DFT results

Compound, Symmetry, System, Functional, Remark, Result
zinc-blende GeSi, F-43m, Cu on Ge's site, HSE06, a further charge may be stable; this method missed its lab check, upper limit of the stable charge-state range 0.00 e; lowest stable net charge -2 e
Li₂CdGe, "Fm-3m, #225", r2SCAN-optimized geometry, PBEsol, the lattice has imaginary phonons at 295 K in one or more functionals, ballistic conductance per unit area across the (001) plane 0.624 ×10¹⁵ S/m²; ballistic conductance per unit area across the (110) plane 0.685 ×10¹⁵ S/m²; ballistic conductance per unit area across the (111) plane 0.692 ×10¹⁵ S/m²
gas-phase reaction Al(CH3CH(CH3)O)Cl2 → AlCl2 + CH3CH(CH3)O, -, -, PBE0-D3(BJ), not checked against measurements, enthalpy of reaction at 298 K 447.7 kJ/mol; entropy change on reaction at a temperature of 298 K and a pressure of 1 bar 183 J/(mol K)
*SiBr₄ → *SiBr₃ + *Br over Mo(110), -, -, rev-vdW-DF2, "this method missed its lab check; it probably has a faster way to split; no saddle, as the path falls straight to the products; a reactant or product has no intact minimum; further bonds break past the saddle", E_max of the proposed path vs. gas-phase reactant -4.01 eV
gas-phase oxidative addition of HCl to W(CO)₅ to form WHCl(CO)₅, -, -, ωB97X-D3(BJ), -, Hirshfeld atomic charge q(W) in the product 0.09 e
amorphous In-Ga-Zn oxide (In:Ga:Zn = 2:1:1), -, "In atom (bonded to 5 O; 2.90 Å from the defect) at interstitial H (charge -1; as H on metal; nearest metals Ga at 1.5 Å, In at 2.3 Å, In at 2.9 Å, In at 3.1 Å and In at 3.3 Å)", HSE06 on r2SCAN geometries, "such values missed their lab check, which had only other elements; a learned potential made the glass; usually not the lowest form at this charge; includes a lasting rearrangement of the glass", ¹¹⁵In C_Q 226 MHz
wurtzite Al0.75Sc0.25N with Zn on 8.33% of the cation sites and Si on 8.33% of the cation sites, -, "stress-free, one quasi-random Al28Sc12Si4Zn4N48 cell", r²SCAN, -, open-circuit longitudinal sound velocity along the c axis 9.05 km s⁻¹
diamond cubic Si, "Fd-3m, #227", "Ni substitutional, charge -2, spin 1, about C3v symmetry, nucleus: Si with 4 Si at 2.34 to 2.36 Å, 3.95 Å from the atom with the most spin, mean of 3 alike", HSE06, the isotropic part lacks core polarization, weakest principal silicon-29 hyperfine coupling 5.12 MHz; ²⁹Si principal hyperfine coupling constant (intermediate in magnitude) 5.29 MHz; ²⁹Si principal hyperfine coupling constant of largest magnitude 5.88 MHz
3C-SiC, -, "As interstitial migration, path: the lowest for long-range travel, charge +1", HSE06, a change of spin could lower the barrier; not checked against measurements, Em 3.32 eV
the gas-phase dissociation RhOF2 → RhOF + F, -, -, CCSD(T)//ωB97X-D3(BJ), not checked against measurements; some of this molecule's thresholds have a large triples correction, bond dissociation energy at 0 K 3.46 eV
non-crystalline Ga-Zn oxide of metal composition Ga:Zn = 1:5, -, "O atom (neighbours Zn at 1.90 Å (which has 4 O), Zn at 1.94 Å (3 O), Zn at 2.01 Å (4 O), Zn at 2.06 Å (3 O); 2.82 Å from the defect) at an O vacancy (charge 0; the missing O was bonded to 4 Zn; nearest metals Zn at 1.5 Å, Zn at 1.7 Å, Zn at 2.0 Å, Zn at 2.1 Å and Zn at 2.8 Å)", LAK ΔSCF on r2SCAN geometries, not checked against measurements; a learned potential made the glass, O 1s core-level binding energy shift relative to the O average in the defect-free film -0.26 eV
gas-phase dissociative ionization e⁻ + CuCp(OH) → CuCp + OH⁺ + 2 e⁻, -, -, B2GP-PLYP-D3(BJ)//ωB97X-D3(BJ), not checked against measurements; the double hybrid and the other functionals disagree, thermodynamic energy threshold E_thr at 0 K 15.09 eV
amorphous SiO2 with 4.1 Si-CH3 per nm², -, "C atom (in C2H4O2; bonded to 3 H and C) of reacted acetic acid (turned into C3H7O2 (with CH3 from the slab, on Si)), coverage 0.69 per nm²", r2SCAN ΔSCF on r2SCAN+rVV10 geometries, "not checked against measurements; one small patch, and a learned potential made the glass; other products may be lower", "C 1s binding energy minus that of C bonded to 3 H and C in gaseous AcOH -1.99 eV; C 1s chemical shift in the initial-state approximation, referenced to carbon bonded to 3 H and one C in the free AcOH molecule -1.04 eV; relaxation contribution to the C 1s chemical shift, referenced to carbon bonded to 3 H and one C in the free AcOH molecule -0.95 eV"
Ag, "Fm-3m, #225", "{100}-microfaceted close-packed step (A step) on the (111) surface, stepped (557) face without reconstruction, monolayer steps, 14.1 Å terrace width, 7-coordinate Ag atom counting bonds up to 3.44 Å", PBEsol, -, atomic shift from the bulk-truncated position perpendicular to the vicinal plane (positive toward the vacuum) -0.13 Å; average bond length change relative to bulk -1.6 %; centroid of the occupied d-projected DOS with respect to EF -4.04 eV
OH-terminated a-MoO₃ (4.1 OH/nm²) as a model for molybdenum native oxide, -, "reaction O-H* + Hf(NMe2)4 → O-Hf(NMe2)3* + HNMe2 (Hf(NMe2)4 = tetrakis(dimethylamido)hafnium) at a full inhibitor layer of aniline (bound by aniline + OH* → C6H6N* + H2O; 2.7 per nm²), in-plane cell area 1.46 nm²", optB88-vdW//r2SCAN+rVV10, "not checked against measurements; a structure isn't fully relaxed; from a constrained structure, not a true saddle; its electronic state is in doubt; one patch of a glass that a learned potential made", "transition-state level, with the zero of energy at the separated reactants -0.84 eV; activation barrier relative to the adsorbed state 1.19 eV"
clean Cu(111), -, "Cl atom (bonded to Ga) of intact adsorbed GaCl, adsorbed at an areal density of 1.14/nm²", r2SCAN ΔSCF on r2SCAN+rVV10 geometries, "its lab check passed, but had no case like this", "Cl 2p3/2 binding energy (referenced to the Fermi level, calibrated to one measured line) 198.53 eV"